Calculated properties

At the ωB97M-V/SMD//B3LYP-D4 level, the second transition state in the aqueous cleavage of the Si-C bond of Si(OH)3-CH2SiH3 (a cluster model of SiC or SiCO) by water (3 further explicit waters, in pure water, associative path; at this point: Si-C breaks and 2 H transfers) shows a Si-C Wiberg bond order (bond to the leaving group) of 0.17, an intrinsic atomic orbital charge on the central Si of 1.90 e and an intrinsic atomic orbital charge on the leaving C of -1.23 e.
According to a mean-field microkinetic model on optB88-vdW//rev-vdW-DF2 (worse than guessing on published processes), the thermal ALD sequence of TaI5 followed by Al(CH3CH(CH2)CH3)3 for Al3Ta growth on (110)-oriented, Al-terminated Al3Ta (doses: 10 Pa for 2 s then 100 Pa for 10 s, with 5 s purges) (remark: this model missed its lab check; growth from the precursor alone may be false; saturation is unsure, as dense layers rebuild the surface; the cycles deposit an excess of the co-reactant's metal, off the film's composition; the amount may depend on the film's assumed reach; the co-reactant alone keeps depositing its own metal) has a net Al growth per cycle (300 °C) of 1.1e+06 atoms/nm², a net Ta growth per cycle (300 °C) of 5.4 atoms/nm², a net Al growth per cycle (400 °C) of 7.1e+06 atoms/nm² and a net Ta growth per cycle (400 °C) of 12 atoms/nm².
At the optB88-vdW on rev-vdW-DF2 geometries level, an ordered monolayer of the thiol C12H23F3S (R-SH → RS* + H*, R = 12,12,12-trifluorododecyl, H* on a surface anion) on bare (001) surface of the monoclinic polymorph of HfO2 (1-molecule cell, 3.79 molecules/nm²) (remark: this kind of calculation missed its lab check; such changes were mostly too negative) shows a change in work function on coating (the step in the vacuum level, with no band bending) of 1.38 eV.
According to a collision-limit estimate on ωB97M(2)//PBE0-D3(BJ), the gas-phase reaction GeCl2(OH)2 → GeCl(OH)2 + Cl (remark: not checked against measurements) has a log10 of an upper bound on the high-pressure rate constant in s⁻¹ (200 °C) of -26.3, a log10 of an upper bound on the high-pressure rate constant in s⁻¹ (300 °C) of -18.7 and a log10 of an upper bound on the high-pressure rate constant in s⁻¹ (400 °C) of -13.5.
At the ωB97M(2)//PBE0-D3(BJ) level, the gas-phase reaction ReCp(C2H4)(CO)2 → ReCp(CO)2 + C2H4 (remark: not checked against measurements) shows a bond dissociation enthalpy at 298 K of 230.8 kJ/mol.
According to PBEsol + Boltzmann transport with a constant relaxation time, monoclinic Nb6C5 in C2/m, No. 12 (r2SCAN cell and atomic positions, with b > a > c) (remark: the same calculation in r2SCAN missed its lab check on Hall coefficients for a constant mean free path) has an ordinary weak-field Hall coefficient at 295 K (negative if electron-like) (averaged over directions) of -1.55 ×10⁻¹⁰ m³/C.
According to LAK on r2SCAN geometries, a Zn atom (bonded to 3 O; to 4 O without the defect; 1.67 Å from the defect) at an O vacancy (charge 0; the missing O was bonded to 1 Ga and 2 Zn; nearest metals Ga at 1.6 Å, Zn at 1.7 Å, Zn at 1.7 Å, Zn at 3.0 Å and Zn at 3.2 Å) in non-crystalline In–Ga–Zn oxide with [In]:[Ga]:[Zn] = 5:1:3 (remark: such values missed their lab check; a learned potential made the glass) has a quadrupole coupling C_Q of ⁶⁷Zn of -13.6 MHz.
According to optB88-vdW//rev-vdW-DF2, the elementary step HCO* → CH* + O* on the Ni-terminated (100) surface of δ-Ni2Si (axes b < a < c) (remark: not checked against measurements) has a reaction energy (each species adsorbed separately) of -0.17 eV.
At the rev-vdW-DF2 level, P2 adsorbed on Si-terminated TaSi2(10-12) (remark: the surface itself rearranges) shows a net Bader charge on the adsorbate of -1.51 e, a work function change on adsorption (one adsorbate per 1.53 nm²) of -0.05 eV and a highest harmonic wavenumber of the adsorbate of 339 cm-1.
According to DFT (r2SCAN), an isolated 3.92 nm thick (111) slab of cubic Cu in Fm-3m, No. 225 (19-monolayer film, J ∥ [1-21], 300 K) (remark: not checked against measurements) has a ballistic conductance per width of 54.8 G₀/nm, a ballistic conductance per cross-sectional area of 1.08 ×10¹⁵ S/m², a ratio to the bulk's ballistic conductance per area of 0.959 and a ratio to the bulk's conductivity (at the same constant relaxation time) of 0.931.
At the PBEsol on HSE06 geometries level, the complex formed by aluminum on the silicon site and a vacant carbon site in 4H-SiC in P6_3mc, No. 186 (4H polytype, charge 0, spin 1/2, on the hexagonal site of C and the quasi-cubic site of Si, about Cs symmetry, nucleus: C with 4 Si at 1.87 to 1.89 Å, 1.87 Å from the atom with the most spin) shows an isotropic ¹³C hyperfine coupling a of 12.7 MHz, an axial ¹³C hyperfine coupling b (A∥ = a + 2b) of 4.57 MHz and a net spin on the atom (in its Voronoi cell) of 0.049 electrons.
At the B3LYP-D4/C-PCM level, the first intermediate in the aqueous cleavage of the Si-As bond of SiH2(OH)-AsH2 (a cluster model of arsenic-doped silicon) by OH⁻ (3 further explicit waters, etchant at 1 mol/L, associative path; at this point: adduct) shows a Si-As distance (bond to the leaving group) of 2.674 Å.
At the rev-vdW-DF2 level, the reaction cyclo[C(CH2CH3)CH2CH2CH2CH2]* → cyclo[C(CH2CH3)CH2CH2CH2CH]* + H* on Ni/Si-terminated NiSi(010) (axes b < a < c) (remark: this method missed its lab check) shows an activation barrier from the adsorbed reactant of 1.07 eV.
At the r2SCAN-D4/SMD//B3LYP-D4 with 12 explicit outer waters level, the substitution of C2H3N3 for H2O in aqueous [Ni(C2H3N3)(H2O)5]²⁺ to form [Ni(C2H3N3)2(H2O)4]²⁺ (ligand, in any protonation state: 1,2,4-triazole) (remark: the same calculation in ωB97M-V/SMD missed its lab check; the method's mean absolute error on like measurements is 1.9 log units) shows a log10 of the binding constant at 25 °C of 3.0.
At the transition-state theory on r2SCAN+rVV10 level, the reaction SiH3Cl(g) → SiH2Cl* + H* (dissociative adsorption) at two neighbouring rebonded atoms at a step's foot (bare Si and bare Si) on otherwise H-covered Si(001)-2×1 with rebonded SB steps (4.73 nm² cell) (remark: this method missed its lab check on barriers; a barrierless path may exist) shows a log10 of the rate of crossing the barrier in s⁻¹ (from the gas at 1 Torr, per free site, 400 °C) of 4.1, a log10 of the rate of crossing the barrier in s⁻¹ (from the gas at 1 Torr, per free site, 600 °C) of 3.9, a log10 of the rate of crossing the barrier in s⁻¹ (from the gas at 1 Torr, per free site, 800 °C) of 3.7 and a log10 of the rate of crossing the barrier in s⁻¹ (from the gas at 1 Torr, per free site, 1000 °C) of 3.7.
At the r2SCAN ΔSCF on r2SCAN+rVV10 geometries level, a surface O atom (bonded to Si, and to Si of the adsorbate; 0.5 Å below the adsorbate-free surface's top heavy atom; one of 3 alike) beside the adsorbed product of the step O-H* + (O)2SiCl2* → (O)3SiCl* + HCl (earlier: SiCl4 binds at O-H and loses Cl as HCl, then the grafted group loses Cl as HCl to another O-H) on amorphous SiO2 bearing 4.1 OH groups per square nanometer (surface coverage 0.69 nm⁻²) (remark: its lab check passed, but had no case like this; one small patch, and a learned potential made the glass; the surface is metastable, as it has a lower form; the product may have lower forms) shows a core-level O 1s binding energy (from the vacuum level of the adsorbate-free surface, calibrated to one measured line) of 538.28 eV, a core-level O 1s binding-energy shift (relative to the substrate's own line) of 0.07 eV, an initial-state part of the O 1s shift (relative to the substrate's own line) of 0.02 eV and a final-state (screening) part of the O 1s shift (relative to the substrate's own line) of 0.05 eV.
According to r2SCAN+rVV10, one H2 molecule in amorphous Si36O75H6 cell representing SiO2 with one OH per six silicon atoms (at rest in the lowest-energy site of one cell, centered 2.91 Å from the nearest atom of the pristine glass, shortest H–H contact 2.71 Å) (remark: the glass is a bond-switching model) has a harmonic wavenumber of the guest with the glass held still (highest mode) of 4350 cm-1, a harmonic wavenumber of the guest with the glass held still (2nd highest mode) of 240 cm-1, a harmonic wavenumber of the guest with the glass held still (3rd highest mode) of 190 cm-1 and a harmonic wavenumber of the guest with the glass held still (4th highest mode) of 170 cm-1.
At the r2SCAN+rVV10 level, the reaction Ru(tmm)(CO)3 → C7H5O3Ru* + H* (by C-H scission; Ru(tmm)(CO)3 = tricarbonyl(trimethylenemethane)ruthenium) at a full inhibitor layer of butanal (bound by butanal → C4H7O* + ½ H2; 3.8 per nm²) on clean Ru(0001) (simulation cell cross-section 1.57 nm²) (remark: the inhibitors move aside, over an unknown barrier) shows a Bader charge of the reacting C atom at the transition state of -0.37 e and a Bader charge of the reacting H atom at the transition state of -0.03 e.
According to DFT (r2SCAN), an O atom (bonded to 2 Ga and 1 Zn; to 1 In, 1 Ga and 1 Zn without the defect; 1.69 Å from the defect) at an O vacancy (charge +2; the missing O was bonded to 1 Ga and 3 Zn; nearest metals Zn at 2.1 Å, Zn at 2.1 Å, Ga at 2.1 Å, Zn at 2.3 Å and Ga at 3.1 Å) in amorphous form of InGaZnO4 (remark: not checked against measurements; a learned potential made the glass; without the cell's charged background, about 0.2 eV higher per unit of positive charge; with the core hole its sign may differ) has an initial-state O 1s binding-energy shift (relative to its element's mean in the defect-free film) of 0.63 eV and an initial-state O 1s binding-energy shift (relative to the same atom without the defect) of 0.69 eV.
At the hybrid DFT (HSE06) level, Ti3AlN in Pm-3m (r2SCAN structure) (remark: the lattice has imaginary phonons at 295 K in one or more functionals) shows a mean Fermi velocity of 2.57 ×10⁵ m/s.
At the PBE0-D3(BJ) level, gaseous In(OH)2 shows a dipole moment of 3.53 D, a HOMO energy of -6.45 eV, a calculated HOMO-LUMO gap of 2.84 eV, a zero-point energy of 66.2 kJ/mol, a standard entropy at 298 K of 306 J/(mol K) and a harmonic wavenumber of the strongest infrared band of 272 cm-1.
At the ωB97M-V/SMD//B3LYP-D4 level, the reaction of H3PO4(aq) with the low-k SiOCH model cluster Si(CH3)2(OH)-OSiH3 that cleaves the Si–O bond (3 more waters included explicitly, 1 mol dm⁻³ etchant, proceeds directly with no adduct) (remark: this method missed its lab check; the change with temperature is unreliable) shows a Gibbs energy barrier at 80 °C (largest rise from the reactants or any minimum reached first) of 109.8 kJ/mol, a log10 of the Eyring rate per bond in s⁻¹ (80 °C, 1 mol/L of etchant) of -3.4, a Gibbs energy barrier at 160 °C (largest rise from the reactants or any minimum reached first) of 127.3 kJ/mol and a log10 of the Eyring rate per bond in s⁻¹ (160 °C, 1 mol/L of etchant) of -2.4.
According to hybrid DFT (HSE06), Ce-doped polar orthorhombic Hf0.5Zr0.5O2 (Pca2₁) with Ce on 3.12% of cation sites (zero stress, one Zr16Hf15CeO64 special quasirandom structure (SQS)) (remark: not checked against measurements) has a lattice constant a of 5.266 Å, a lattice constant b of 5.059 Å and a lattice constant c of 5.086 Å.
According to scalar-relativistic CCSD(T), the Al + Hf system (two neutral atoms in free space) (lowest electronic state found, head-on collision, vs. center-of-mass energy) (remark: not checked against measurements; lacks spin-orbit coupling, which matters here; less sure, as one determinant describes the pair poorly) has a distance of closest approach (at 1 eV) of 2.010 Å and a distance of closest approach (at 3 eV) of 1.857 Å.
According to LAK ΔSCF on r2SCAN geometries, an O atom (neighbours Zn at 1.89 Å (which has 4 O), Zn at 1.92 Å (4 O), Zn at 1.96 Å (4 O), Zn at 2.04 Å (5 O); 3.36 Å from the defect) at an O vacancy (charge +2; the missing O was bonded to 4 Zn; nearest metals Zn at 1.7 Å, Zn at 2.1 Å, Zn at 2.9 Å, Zn at 2.9 Å and Zn at 3.0 Å) in a-In-Zn-O (cation ratio In:Zn = 1:5) (remark: not checked against measurements; a learned potential made the glass; without the cell's charged background, about 0.2 eV higher per unit of positive charge) has a core-level O 1s binding-energy shift (relative to its element's mean in the defect-free film) of -0.46 eV.
According to a mean-field microkinetic model on r2SCAN+rVV10//rev-vdW-DF2 (worse than guessing on published processes), Ir deposition on Ir(111) by thermal ALD with sequential exposures to the amidinate Ir(Me-amd)(CO)2 and to (CH3)2NNH2 (doses: 10 Pa for 2 s then 100 Pa for 10 s, with 5 s purges, Me-amd: N,N'-dimethylacetamidinate) (remark: this model missed its lab check; the model has no sink for the precursor's carbon, so any that stays limits growth; self-limited growth, with solid C favoured; growth that counts as self-limited may still rise with the dose) has a net Ir growth per cycle (300 °C) of 7.4 atoms/nm².
According to ωB97M-V without VV10//ωB97X-D3(BJ), gaseous TaS2 (name: tantalum disulfide) has a dipole moment of 5.12 D.
At the a collision-limit estimate on ωB97M-V//PBE0-D3(BJ) level, the gas-phase reaction Nb(SiMe3)F4 → NbF4 + SiMe3 (remark: not checked against measurements) shows a log10 of an upper bound on the high-pressure rate constant in s⁻¹ (200 °C) of -2.9, a log10 of an upper bound on the high-pressure rate constant in s⁻¹ (300 °C) of 0.9 and a log10 of an upper bound on the high-pressure rate constant in s⁻¹ (400 °C) of 3.6.
According to PBE0-D3(BJ), gaseous SiF3(acac) (acac: acetylacetonato) has a dipole moment of 7.74 D, a HOMO energy of -8.13 eV, a calculated HOMO-LUMO gap of 5.65 eV, a zero-point energy of 325.2 kJ/mol, a standard entropy at 298 K of 445 J/(mol K) and a harmonic wavenumber of the strongest infrared band of 1603 cm-1.
At the PBEsol on HSE06 geometries level, the complex formed by carbon on the oxygen site and a vacant oxygen site in monoclinic HfZrO4 in Pc, No. 7 (polar orthorhombic phase, Hf and Zr in alternate (001) planes, charge -1, spin 1/2, on the O site with 1 Hf and 2 Zr at a mean 2.11 Å and the O site with 2 Hf and 2 Zr at a mean 2.19 Å, about C1 symmetry, nucleus: Hf with 5 O at 2.08 to 2.21 Å and 1 C at 2.12 Å, 3.93 Å from the atom with the most spin) (remark: this charge is never the stable one; the isotropic part lacks core polarization) shows an isotropic ¹⁷⁷Hf hyperfine coupling a of 36.8 MHz and an axial ¹⁷⁷Hf hyperfine coupling b (A∥ = a + 2b) of 5.80 MHz.
According to HSE06 (partly with r2SCAN force constants) + T-matrix and Boltzmann transport, a magnesium interstitial defect in bixbyite In2O3 in Ia-3, No. 206 (+2 charge state, 1 × 10²⁰ defects per cm³, excluding phonon scattering by free carriers) (remark: the same calculation in r2SCAN missed its lab check on dopants that give free carriers; the defect's scattering is probably a little low) has a lattice thermal conductivity at 300 K (with only the defect's force-constant change, as if it had no mass) of 11.0 W/(m K).
At the rev-vdW-DF2 level, the transition state for diffusion of N into the Mo(110) surface (the most weakly bound atom of an adsorbed layer of 5.3 N atoms/nm² (3 per cell), with the others left on the surface, between its most stable site up to 2.15 Å deep and that 2.15 to 4.3 Å deep) shows a vibrational frequency of N in the fixed host (lower of two modes across the path) of 586 cm⁻¹ and a vibrational frequency of N in the fixed host (higher of two modes across the path) of 699 cm⁻¹.